Computed values

MACE-MPA-0 (machine-learned potential) predicts that HfBaN2 (space group No. 160) (remark: without LO-TO splitting) has a highest Γ-point phonon frequency of 678 1/cm.